Calculated properties

formula & space group & system & method & remark & result \\
\hline
α-quartz SiO$_2$ & - & C–F complex (C$_\text{O}$–F$_\text{O}$), total magnetic moment 1 μB for q = 0 and 0 μB for q = -1 & HISS & such values missed their lab check & ΔE$_{rel}$ at q = 0, initial geometry q = -1 1.23 eV; Huang–Rhys factor S for relaxation in charge state 0 from the geometry of charge state -1 20; accepting-mode phonon energy ħΩ for charge state 0, along the 0/-1 configuration coordinate 52 meV; ΔE$_{rel}$ at q = -1, initial geometry q = 0 1.25 eV; Huang–Rhys factor S for relaxation in charge state -1 from the geometry of charge state 0 19; accepting-mode phonon energy ħΩ for charge state -1, along the 0/-1 configuration coordinate 56 meV \\
diamond cubic Si & Fd-3m & S on Si's site next to Sb on Si's site, net spin 0 μB at charge +1 and 1 μB at charge 0 & HSE06 & it has rearranged away from the named sites; depends on the cell's size; such values missed their lab check & ΔE$_{rel}$ at q = +1, initial geometry q = 0 0.03 eV; Huang–Rhys factor S for relaxation in charge state +1 from the geometry of charge state 0 1.0; accepting-mode phonon energy ħΩ for charge state +1, along the +1/0 configuration coordinate 30 meV; ΔE$_{rel}$ at q = 0, initial geometry q = +1 0.03 eV; Huang–Rhys factor S for relaxation in charge state 0 from the geometry of charge state +1 0.95; accepting-mode phonon energy ħΩ for charge state 0, along the +1/0 configuration coordinate 28 meV \\
beta-Ga$_2$O$_3$ & C2/m & Ca–vacancy complex (Ca$_\text{Ga}$–V$_\text{O}$), O site: 3-fold Ga coordination, mean distance 1.91 Å, Ga site: 6-fold O coordination, mean distance 2.00 Å, net moment 1 μB (q = 0) and 0 μB (q = -1), metastable geometry for q = -1 & DD-r²SCAN & one charge is never the lowest (negative U); such values missed their lab check & ΔE$_{rel}$ at q = 0, initial geometry q = -1 1.48 eV; Huang–Rhys factor S for relaxation in charge state 0 from the geometry of charge state -1 54; accepting-mode phonon energy ħΩ for charge state 0, along the 0/-1 configuration coordinate 24 meV; ΔE$_{rel}$ at q = -1, initial geometry q = 0 1.25 eV; Huang–Rhys factor S for relaxation in charge state -1 from the geometry of charge state 0 45; accepting-mode phonon energy ħΩ for charge state -1, along the 0/-1 configuration coordinate 23 meV \\
monoclinic HfO2 & P21/c & W on Hf's site next to interstitial H, net spin 2 μB at charge -1 and 1 μB at charge -2, in a metastable form at charge -2 & HISS & from an extrapolated curve; such values missed their lab check & ΔE$_{rel}$ at q = -2, initial geometry q = -1 1.03 eV; Huang–Rhys factor S for relaxation in charge state -2 from the geometry of charge state -1 35 \\
GaN & - & P–vacancy complex (P$_\text{N}$–V$_\text{N}$), spin magnetic moments of 0 and 1 μB in charge states +1 and 0, respectively, metastable in charge state +1 & HSE06 & such values missed their lab check & ΔE$_{rel}$ at q = +1, initial geometry q = 0 0.77 eV; Huang–Rhys factor S for relaxation in charge state +1 from the geometry of charge state 0 28; accepting-mode phonon energy ħΩ for charge state +1, along the +1/0 configuration coordinate 24 meV; ΔE$_{rel}$ at q = 0, initial geometry q = +1 0.73 eV; Huang–Rhys factor S for relaxation in charge state 0 from the geometry of charge state +1 25; accepting-mode phonon energy ħΩ for charge state 0, along the +1/0 configuration coordinate 25 meV \\
4H-SiC & P63mc & P on C's site next to Ti on Si's site, on the quasi-cubic site of C and the quasi-cubic site of Si, net spin 0 μB at charge +1 and 1 μB at charge 0 & HSE06 & such values missed their lab check & ΔE$_{rel}$ at q = +1, initial geometry q = 0 0.38 eV; Huang–Rhys factor S for relaxation in charge state +1 from the geometry of charge state 0 5.7; accepting-mode phonon energy ħΩ for charge state +1, along the +1/0 configuration coordinate 59 meV; ΔE$_{rel}$ at q = 0, initial geometry q = +1 0.38 eV; Huang–Rhys factor S for relaxation in charge state 0 from the geometry of charge state +1 5.8; accepting-mode phonon energy ħΩ for charge state 0, along the +1/0 configuration coordinate 58 meV \\
antiferrodistortive TiSrO$_3$ & - & Ru substituting for Ti (Ru$_\text{Ti}$), total magnetic moment 3 μB for q = +1 and 2 μB for q = 0 & r²SCAN & depends on the cell's size; may include a distortion of the host itself; such values missed their lab check & ΔE$_{rel}$ at q = +1, initial geometry q = 0 0.74 eV; Huang–Rhys factor S for relaxation in charge state +1 from the geometry of charge state 0 16; accepting-mode phonon energy ħΩ for charge state +1, along the +1/0 configuration coordinate 35 meV; ΔE$_{rel}$ at q = 0, initial geometry q = +1 0.71 eV; Huang–Rhys factor S for relaxation in charge state 0 from the geometry of charge state +1 15; accepting-mode phonon energy ħΩ for charge state 0, along the +1/0 configuration coordinate 36 meV \\
theta-Al$_2$O$_3$ & - & Si substituting for Al (Si$_\text{Al}$), Al site surrounded by 4 O atoms averaging 1.77 Å away, m$_{tot}$(q = +1) = 0 μB, m$_{tot}$(q = 0) = 1 μB & r²SCAN & one charge is never the lowest (negative U); from an extrapolated curve; such values missed their lab check & ΔE$_{rel}$ at q = 0, initial geometry q = +1 2.58 eV; Huang–Rhys factor S for relaxation in charge state 0 from the geometry of charge state +1 39 \\
cubic Y2O3 & Ia-3 & Cl on O's site, net spin 1 μB at charge 0 and 2 μB at charge -1 & HSE06 & such values missed their lab check & ΔE$_{rel}$ at q = 0, initial geometry q = -1 1.30 eV; Huang–Rhys factor S for relaxation in charge state 0 from the geometry of charge state -1 34; accepting-mode phonon energy ħΩ for charge state 0, along the 0/-1 configuration coordinate 33 meV; accepting-mode phonon energy ħΩ for charge state -1, along the 0/-1 configuration coordinate 33 meV \\
AlN & - & Hf–vacancy complex (Hf$_\text{Al}$–V$_\text{N}$), total magnetic moment 2 μB for q = 0 and 1 μB for q = -1 & HISS & such values missed their lab check & ΔE$_{rel}$ at q = 0, initial geometry q = -1 0.75 eV; Huang–Rhys factor S for relaxation in charge state 0 from the geometry of charge state -1 12; accepting-mode phonon energy ħΩ for charge state 0, along the 0/-1 configuration coordinate 53 meV; ΔE$_{rel}$ at q = -1, initial geometry q = 0 0.73 eV; Huang–Rhys factor S for relaxation in charge state -1 from the geometry of charge state 0 12; accepting-mode phonon energy ħΩ for charge state -1, along the 0/-1 configuration coordinate 53 meV \\
anatase (TiO$_2$) & - & N substituting for O (N$_\text{O}$), spin magnetic moments of 1 and 0 μB in charge states +6 and +5, respectively, metastable in charge state +6 & DD-r²SCAN & it has rearranged away from the named sites; one charge is never the lowest (negative U); an unsure charge correction; such values missed their lab check & ΔE$_{rel}$ at q = +6, initial geometry q = +5 0.98 eV; Huang–Rhys factor S for relaxation in charge state +6 from the geometry of charge state +5 20; accepting-mode phonon energy ħΩ for charge state +6, along the +6/+5 configuration coordinate 41 meV; accepting-mode phonon energy ħΩ for charge state +5, along the +6/+5 configuration coordinate 48 meV \\
monoclinic ZnGaInO$_4$ & P2/m & Li–F complex (Li$_\text{Zn}$–F$_\text{i}$), ordered cations, spin moment of 2 μB in the 0 charge state and 1 μB in the -1 charge state & DD-r²SCAN & the same atoms are lower as another defect; from an extrapolated curve; such values missed their lab check & ΔE$_{rel}$ at q = 0, initial geometry q = -1 1.29 eV; Huang–Rhys factor S for relaxation in charge state 0 from the geometry of charge state -1 43 \\
wurtzite ZnO & P63mc & Te on O's site, net spin 0 μB at charge +2 and 1 μB at charge +1 & DD-r²SCAN & a lower electronic state was found; such values missed their lab check & ΔE$_{rel}$ at q = +2, initial geometry q = +1 1.42 eV; ΔE$_{rel}$ at q = +1, initial geometry q = +2 2.01 eV \\
ordered Hf$_{0.5}$Zr$_{0.5}$O$_2$ & Pc & W–H complex (W$_\text{Hf}$–H$_\text{i}$), spin magnetic moments of 1 and 0 μB in charge states -2 and -3, respectively, metastable in charge state -2 & DD-r²SCAN & such values missed their lab check & ΔE$_{rel}$ at q = -2, initial geometry q = -3 0.99 eV; Huang–Rhys factor S for relaxation in charge state -2 from the geometry of charge state -3 30; accepting-mode phonon energy ħΩ for charge state -2, along the -2/-3 configuration coordinate 27 meV; ΔE$_{rel}$ at q = -3, initial geometry q = -2 0.96 eV; Huang–Rhys factor S for relaxation in charge state -3 from the geometry of charge state -2 27; accepting-mode phonon energy ħΩ for charge state -3, along the -2/-3 configuration coordinate 28 meV \\
zinc-blende Ge$_{0.5}$Si$_{0.5}$ & F$\bar{4}$3m & Sr substituting for Si (Sr$_\text{Si}$) & r²SCAN with HSE06 band edges & not converged with the cell's size; unreliable, as a larger cell changes the relaxation energy greatly & E$_{rel}$ (h⁺ capture at q = -1) 0.24 eV \\
zircon (ZrSiO$_4$) & - & Zr vacancy (V$_\text{Zr}$), total magnetic moment 1 μB for q = +1 and 0 μB for q = 0 & HSE06 & such values missed their lab check & ΔE$_{rel}$ at q = +1, initial geometry q = 0 1.14 eV; Huang–Rhys factor S for relaxation in charge state +1 from the geometry of charge state 0 23; accepting-mode phonon energy ħΩ for charge state +1, along the +1/0 configuration coordinate 43 meV; ΔE$_{rel}$ at q = 0, initial geometry q = +1 1.52 eV; Huang–Rhys factor S for relaxation in charge state 0 from the geometry of charge state +1 27; accepting-mode phonon energy ħΩ for charge state 0, along the +1/0 configuration coordinate 52 meV \\
cuprite (Cu$_2$O) & - & N substituting for O (N$_\text{O}$), total magnetic moment 1 μB for q = 0 and 0 μB for q = -1 & r²SCAN & such values missed their lab check & ΔE$_{rel}$ at q = 0, initial geometry q = -1 0.05 eV; Huang–Rhys factor S for relaxation in charge state 0 from the geometry of charge state -1 2.4; accepting-mode phonon energy ħΩ for charge state 0, along the 0/-1 configuration coordinate 7 meV; ΔE$_{rel}$ at q = -1, initial geometry q = 0 0.05 eV; Huang–Rhys factor S for relaxation in charge state -1 from the geometry of charge state 0 2.4; accepting-mode phonon energy ħΩ for charge state -1, along the 0/-1 configuration coordinate 7 meV \\
zinc-blende CdTe & F-43m & Ru on Cd's site, net spin 1 μB at charge +1 and 2 μB at charge 0, in a metastable form at charge 0 & DD-r²SCAN & a lower electronic state was found; such values missed their lab check & ΔE$_{rel}$ at q = +1, initial geometry q = 0 0.29 eV; Huang–Rhys factor S for relaxation in charge state +1 from the geometry of charge state 0 44; accepting-mode phonon energy ħΩ for charge state +1, along the +1/0 configuration coordinate 6 meV; ΔE$_{rel}$ at q = 0, initial geometry q = +1 0.29 eV; Huang–Rhys factor S for relaxation in charge state 0 from the geometry of charge state +1 40; accepting-mode phonon energy ħΩ for charge state 0, along the +1/0 configuration coordinate 6 meV \\
bixbyite Sc$_2$O$_3$ & - & F substituting for O (F$_\text{O}$), total magnetic moment 1 μB for q = 0 and 0 μB for q = -1 & r²SCAN & one charge would lose its carrier to a band; such values missed their lab check & ΔE$_{rel}$ at q = 0, initial geometry q = -1 0.85 eV; Huang–Rhys factor S for relaxation in charge state 0 from the geometry of charge state -1 18; accepting-mode phonon energy ħΩ for charge state 0, along the 0/-1 configuration coordinate 40 meV; accepting-mode phonon energy ħΩ for charge state -1, along the 0/-1 configuration coordinate 37 meV; spectral width of the emission at T = 0 K (h⁺ capture, initial q = -1) 0.53 eV \\
GaAs & - & S–H complex (S$_\text{As}$–H$_\text{i}$), spin magnetic moments of 0 and 1 μB in charge states +2 and +1, respectively, metastable in charge state +1 & DD-r²SCAN & one charge is never the lowest (negative U); the pair isn't bound at some charges; such values missed their lab check & ΔE$_{rel}$ at q = +2, initial geometry q = +1 0.40 eV; Huang–Rhys factor S for relaxation in charge state +2 from the geometry of charge state +1 19; accepting-mode phonon energy ħΩ for charge state +2, along the +2/+1 configuration coordinate 21 meV; ΔE$_{rel}$ at q = +1, initial geometry q = +2 0.34 eV; Huang–Rhys factor S for relaxation in charge state +1 from the geometry of charge state +2 18; accepting-mode phonon energy ħΩ for charge state +1, along the +2/+1 configuration coordinate 18 meV \\
romarchite (SnO) & - & O vacancy (V$_\text{O}$), total magnetic moment 0 μB for q = +2 and 1 μB for q = +1 & HISS & one charge is never the lowest (negative U); such values missed their lab check & ΔE$_{rel}$ at q = +2, initial geometry q = +1 0.71 eV; Huang–Rhys factor S for relaxation in charge state +2 from the geometry of charge state +1 38; accepting-mode phonon energy ħΩ for charge state +2, along the +2/+1 configuration coordinate 16 meV; accepting-mode phonon energy ħΩ for charge state +1, along the +2/+1 configuration coordinate 16 meV \\
tetragonal GeO$_2$ & - & Tc substituting for Ge (Tc$_\text{Ge}$), total magnetic moment 3 μB for q = 0 and 2 μB for q = -1 & r²SCAN & one charge would lose its carrier to a band; such values missed their lab check & ΔE$_{rel}$ at q = 0, initial geometry q = -1 0.63 eV; Huang–Rhys factor S for relaxation in charge state 0 from the geometry of charge state -1 8.1; accepting-mode phonon energy ħΩ for charge state 0, along the 0/-1 configuration coordinate 66 meV; ΔE$_{rel}$ at q = -1, initial geometry q = 0 0.58 eV; Huang–Rhys factor S for relaxation in charge state -1 from the geometry of charge state 0 7.5; accepting-mode phonon energy ħΩ for charge state -1, along the 0/-1 configuration coordinate 65 meV \\
MgO & Fm-3m & interstitial O, net spin 1 μB at charge +1 and 0 μB at charge 0 & HSE06 & from an extrapolated curve; such values missed their lab check & ΔE$_{rel}$ at q = +1, initial geometry q = 0 1.09 eV; Huang–Rhys factor S for relaxation in charge state +1 from the geometry of charge state 0 19 \\
monoclinic ZrO$_2$ & P2$_1$/c & N interstitial defect (N$_\text{i}$), total magnetic moment 0 μB for q = -1 and 1 μB for q = -2 & DD-r²SCAN & a lower electronic state was found; one charge is never the lowest (negative U); such values missed their lab check & ΔE$_{rel}$ at q = -1, initial geometry q = -2 3.36 eV \\